Computed values

triclinic NiPS4 (space group P-1)
functional: r2SCAN+rVV10 shifted to the HSE06 gap
long-wavelength refractive index: 2.60
clamped-ion dielectric permittivity ε(∞): 6.75
zero-frequency electronic birefringence Δn(0): 0.873
birefringence Δn at 589 nm: 0.262
energy at which direct absorption first reaches 1 per micrometre: 1.64 eV
calculated optical absorption onset relative to Eg: 0.03 eV

monoclinic IrRh2Li3O6 (space group C2/m)
functional: r2SCAN shifted to the HSE06 gap
long-wavelength refractive index: 2.41
clamped-ion dielectric permittivity ε(∞): 5.81
n(589 nm): 2.55
zero-frequency electronic birefringence Δn(0): 0.336
birefringence Δn at 589 nm: 0.410
Abbe coefficient: 11